Computed values

At the HSE06-D3(BJ)//r²SCAN+rVV10 level, the ligand transfer F* + SiF2Cl2 → Cl* + SiF3Cl, which hands Cl to a top Hf atom (originally bonded to 5 F and 3 O) on fluorinated m-HfO₂(1̄11) with 18.3 F/nm² (1.31 nm² cell) (remark: r2SCAN+rVV10 missed its lab check on barriers; the barrier may be largely the molecule's release from another site; the starting site has a lower form; the surface is metastable, as it has a lower form) shows an activation barrier (from the adsorbed state) of 1.10 eV, a transition-state energy (relative to the separated reactants) of 0.51 eV and a reverse barrier (from the adsorbed products) of 0.68 eV.
According to rev-vdW-DF2//r²SCAN+rVV10, the reaction O-H* + O-WF5* → (O)2WF4* + HF (later ligand exchange; following O-H* + WF6 → O-WF5* + HF; the grafted W is bonded to one O of the surface) on low-cristobalite SiO₂(101) with 4.9 single silanol groups per square nanometre (1.63 nm² cell) (remark: r2SCAN+rVV10 missed its lab check on barriers) has an activation barrier of 1.33 eV and a reverse barrier (from the adsorbed products) of 0.40 eV.